DFT results

Formula	Case	Method	Remark	Segregation energy from the Ru lattice interior, most stable bulk site as reference (negative = stable segregation) [eV]
Cu diffusion along the coincidence interface of Ru(0001) with two sheets of graphene	13:16 coincidence cell, 13.9° rotation, graphene strained -1% and -1%	RPBE+D4	the same calculation in r2SCAN missed its lab check; an idealized interface; its electronic state is unsure; its dispersion energy is unsure	-1.02
Al diffusion along the coincidence interface of Ru(0001) with O-terminated α-quartz SiO2(0001)	domain-matched at 13:4 surface unit cells, 13.9° twist, SiO$_2$ carrying strains of -0.9% and -0.9%	r2SCAN meta-GGA	this method missed its lab check; an idealized interface	-3.18
B diffusion along the coincidence interface of Ru(0001) with β-Si3N4(0001)	domain-matched at 25:3 surface unit cells, 30° twist, Si$_3$N$_4$ carrying strains of 2.6% and 2.6%	r2SCAN meta-GGA	this method missed its lab check; an idealized interface	-1.85
Al diffusion along the (10-11)[1-210] symmetric tilt grain boundary in hcp Ru	-	DFT (PBEsol)	the same calculation in r2SCAN missed its lab check	-0.51